Li3ScIn2O6 (C2/m, no. 12) by r²SCAN -> first-neighbor distance r(Sc–O) 2.13 Å, first-neighbor distance r(In–O) 2.18 Å, first-neighbor distance r(Li–O) 2.20 Å
AgPdO(PO4) (P-1, no. 2) by r²SCAN -> electric field gradient (EFG) Vzz at silver nuclei -6.21 ×10²¹ V/m², electric field gradient asymmetry η at the silver nucleus 0.91, electric field gradient (EFG) Vzz at phosphorus nuclei -1.76 ×10²¹ V/m², electric field gradient asymmetry η at the phosphorus nucleus 0.29
HfHSeBr (R3m, no. 160) by r2SCAN+rVV10 -> electron effective mass for density of states calculations 3.0 m0, effective density of states in the conduction band at room temperature 1.3e+20 per cm³, spacing of the two lowest CBs 0.43 eV, hole eff. mass 0.73 m0, effective hole mass for density of states calculations 3.2 m0, VB effective density of states at room temperature 1.4e+20 per cm³
EuMg2Al2N4 (Cm) by HSE -> computed Eg^dir 1.95 eV
NiV2S4 (Fd-3m) by r²SCAN -> magnetic moment 0.29 μ_B/atom
La2Sc2Pt2O (I4/mmm, no. 139) by r²SCAN -> unscreened intraband plasma energy 3.57 eV, lowest principal unscreened plasma frequency 3.34 eV, lowest volume plasmon energy Ep 11.95 eV, solar absorptivity of the opaque material 45 %, VLT (10 nm film) 36 %, width of the energy range where the principal components of Re ε differ in sign 0.00 eV
Ba3Ge2 (P4/mbm, no. 127) by r²SCAN -> mean Ba Bader volume 35.1 Å3, mean Ge Bader volume 40.0 Å3
TiTaNb2Mo (P21/m, no. 11) by r²SCAN -> L* value 79, CIE a* 2, CIELAB b* 2, metric chroma C*ab 3
La6P5F (C2/m) by r2SCAN+rVV10 -> shear modulus 42.6 GPa, Young's modulus E 107 GPa, Poisson's ratio 0.25, ρ 5.31 g cm⁻³, B 72.1 GPa, universal elastic anisotropy index 0.69
Ag3Bi7S12 (C2/m, no. 12) by r2SCAN shifted to the HSE06 gap -> long-wavelength index of refraction 3.53, electronic contribution to the dielectric constant 12.5, n(589 nm) 4.57, optical anisotropy Δn in the long-wavelength limit 0.215, birefringence at a wavelength of 589 nm 0.609, direct-transition absorption onset at α = 1 × 10⁴ cm⁻¹ 1.64 eV
Pb3(IO3)2Cl4 (C2/c, no. 15) by r²SCAN -> elastic stiffness constant C11 48.4 GPa, elastic stiffness constant C12 16.7 GPa, elastic stiffness constant C13 14.0 GPa, elastic stiffness constant C22 59.6 GPa, elastic stiffness constant C23 20.4 GPa, elastic stiffness constant C33 49.3 GPa
HfTa5 (Cmmm, no. 65) by r²SCAN -> mean Hf Bader volume 15.4 Å3, mean Ta Bader volume 19.3 Å3
Tl(SO4)(OH) (P1, no. 1) by r²SCAN -> electron effective mass m* 0.53 m0
Ba3Au4Ge2 (C2/m, no. 12) by r²SCAN (remark: metallic, and in good metals electrons carry most of the heat) -> ratio of bulk modulus to shear modulus 2.70, P-wave velocity VP 3.02 km s⁻¹, shear-wave speed cs 1.51 km s⁻¹, average elastic wave velocity vm 1.69 km s⁻¹, T_Debye 165 K, amorphous limit of the lattice thermal conductivity 0.36 W m-1 K-1
KSrI2Br (Cmcm) by r2SCAN+rVV10 -> enthalpy of formation -1.99 eV atom⁻¹
Fe2IrPt (P4/mmm, no. 123) by r²SCAN -> Fe-projected spin moment magnitude from a calculation with spin-orbit coupling 3.26 μB
MgBe2S3 (Cc, no. 9) by r²SCAN -> ratio of bulk modulus to shear modulus 1.90, P-wave velocity VP 7.82 km s⁻¹, shear-wave speed cs 4.35 km s⁻¹, average elastic wave velocity vm 4.84 km s⁻¹, T_Debye 562 K, amorphous limit of the lattice thermal conductivity 1.4 W m-1 K-1
Sr3PdGa3Ge2 (P-62m) by r²SCAN -> Sr 4d projected DOS at the Fermi level (states/eV per Sr atom) 0.33, Pd 4d projected DOS at the Fermi level (states/eV per Pd atom) 0.21, Ga 4s projected DOS at the Fermi level (states/eV per Ga atom) 0.085, Ga 4p projected DOS at the Fermi level (states/eV per Ga atom) 0.45, Ge 4s projected DOS at the Fermi level (states/eV per Ge atom) 0.019, Ge 4p projected DOS at the Fermi level (states/eV per Ge atom) 0.41
LaIr3B2 (P6/mmm), 193Ir Mössbauer spectrum by r²SCAN -> isomer shift (IS) at the Ir site relative to Ir metal 0.02 mm/s
CaNi2O4 (C2/m, no. 12) by r2SCAN+U shifted to the HSE06 gap -> computed optical absorption onset relative to Eg 0.31 eV, direct-transition absorption onset at α = 10 × 10⁴ cm⁻¹ 2.51 eV, direct optical absorption coefficient α at λ = 589 nm 2.0 per μm, theoretical maximum power conversion efficiency of a 0.5 μm thick solar cell from direct absorption 19.0 %
Na2Pb2InBr7 (Imm2, no. 44) by r2SCAN+rVV10 -> mean Na Bader volume 9.8 Å3, mean Pb Bader volume 24.5 Å3, mean In Bader volume 39.2 Å3, mean Br Bader volume 41.5 Å3
Rb2OsF8 (Imm2, no. 44) by r²SCAN -> mh* along c 7.2 m0, m*h,a 12 m0
Na3SmDy2Se6 (C2/m, no. 12) by r2SCAN+rVV10 -> energy separation ΔE to the next valence band 0.00 eV
Pd4CuGa (Cmmm, no. 65) by r²SCAN -> B0 175 GPa